Calculated properties

crystal & symmetry & method & average distance from Cd to its 6 nearest neighbors [Å] & average distance from Hg to its 6 nearest neighbors [Å] \\
\hline
monoclinic HgCd$_3$MgO$_5$ & No. 8 & r2SCAN meta-GGA & 2.364 & 2.424 \\